Simulation summary

* Ca2N3V(10-1) slab in C2/c, no. 15, top layer CaV, then CaN2, from the bulk band edges: r2SCAN meta-GGA conduction band minimum below the vacuum level 1.31 eV